Computed values

## orthorhombic titanium silicide (TiSi) [Cmmm], (1 0 0) surface plane, 10.9-Å-thick slab
LDA results
density of states within about 0.2 eV of the Fermi energy: 0.693 states/eV per atom

## DyNiSb [F-43m]
r2SCAN results
density of states within about 0.2 eV of the Fermi energy: 2.442 states/eV per atom
average v_F: 0.356 10⁵ m/s
spin polarization P close to the Fermi level: -96.99 %
highest spin magnetic moment among all atomic sites: 4.905 μ_B

## hcp Sr(101̄0) slab, 3.6-Å-thick slab
PBEsol results
density of states within about 0.2 eV of the Fermi energy: 1.594 states/eV per atom

## B1 TiC
WC results
density of states within about 0.2 eV of the Fermi energy: 0.153 states/eV per atom
average v_F: 5.577 10⁵ m/s

## tetragonal intermetallic ScAg₂(0 0 1) slab [I4/mmm], 9.0-Å-thick slab
optB88-vdW results
density of states within about 0.2 eV of the Fermi energy: 0.957 states/eV per atom

## monoclinic Mo₂VGeSi₅(0 1 0) slab [Cm], 4.5-Å-thick slab
r2SCAN results
density of states within about 0.2 eV of the Fermi energy: 0.603 states/eV per atom

## rhombohedral titanium carbide (Ti₂C) [R3̄m], (112̄0) surface plane, 4.6-Å-thick slab
PBE results
density of states within about 0.2 eV of the Fermi energy: 1.225 states/eV per atom

## monoclinic intermetallic CoNiAl₂(0 0 1) slab [P2₁], 4.6-Å-thick slab
vdW-DF2 results
density of states within about 0.2 eV of the Fermi energy: 0.783 states/eV per atom

## orthorhombic titanium niobium silicide (TiNbSi₄) [Amm2], (0 1 0) surface plane, 5.3-Å-thick slab
PBEsol results
density of states within about 0.2 eV of the Fermi energy: 0.661 states/eV per atom

## tetragonal tin copper oxide (SnCuO₂) [P4mm]
PBE+D3(BJ) results
density of states within about 0.2 eV of the Fermi energy: 0.433 states/eV per atom
average v_F: 3.305 10⁵ m/s

## orthorhombic hafnium tantalum carbide (HfTa₂C₃) [Immm], (0 1 0) surface plane, 4.5-Å-thick slab
PBEsol results
density of states within about 0.2 eV of the Fermi energy: 0.407 states/eV per atom

## tetragonal titanium antimonide (TiSb₂) [I4/mcm], (1 0 1) surface plane, 6.5-Å-thick slab
LDA results
density of states within about 0.2 eV of the Fermi energy: 0.630 states/eV per atom

## tetragonal strontium silver silicide (SrAg₂Si₂) [I4/mmm], (1 0 0) surface plane, 4.3-Å-thick slab
PBEsol results
remark: doubtful
density of states within about 0.2 eV of the Fermi energy: 0.662 states/eV per atom

## hcp Ir [P6₃/mmc]
LDA results
density of states within about 0.2 eV of the Fermi energy: 1.211 states/eV per atom

## BaScGeSi, (010) film, about 8 Å thick (on the ordered crystal's own axes)
PW91 results
density of states within about 0.2 eV of the Fermi energy: 0.952 states/eV per atom

## rhombohedral In₂NP [R3m]
PBE results
density of states within about 0.2 eV of the Fermi energy: 0.121 states/eV per atom

## hexagonal intermetallic CoAg [P6̄m2]
PBEsol results
density of states within about 0.2 eV of the Fermi energy: 1.168 states/eV per atom
average v_F: 2.984 10⁵ m/s
spin polarization P close to the Fermi level: -73.92 %
highest spin magnetic moment among all atomic sites: 1.745 μ_B

## C40 TaSi₂
r2SCAN+rVV10 results
density of states within about 0.2 eV of the Fermi energy: 0.339 states/eV per atom

## monoclinic intermetallic NiBi₂(0 0 1) slab [C2/m], 10.9-Å-thick slab
PBE results
density of states within about 0.2 eV of the Fermi energy: 0.517 states/eV per atom

## orthorhombic Nb₂HfCN₂(0 0 1) slab [Immm], 9.4-Å-thick slab
PBEsol results
density of states within about 0.2 eV of the Fermi energy: 0.366 states/eV per atom

## rhombohedral titanium chromium carbide (TiCrC₂) [R3̄m], (112̄0) surface plane, 5.9-Å-thick slab
PBEsol results
remark: doubtful
density of states within about 0.2 eV of the Fermi energy: 0.577 states/eV per atom

## FeB-type HfSi(0 0 1) slab [Pnma], 10.5-Å-thick slab
PBE+SOC results
density of states within about 0.2 eV of the Fermi energy: 0.614 states/eV per atom

## Ag [R-3m], (0001) surface, 4.7 Å film
SCC-DFTB (tight binding) results
density of states within about 0.2 eV of the Fermi energy: 0.349 states/eV per atom

## monoclinic niobium tungsten sulfide (NbWS₄) [Cm], 2D slab, thickness 1 layer
optB88-vdW results
density of states within about 0.2 eV of the Fermi energy: 0.439 states/eV per atom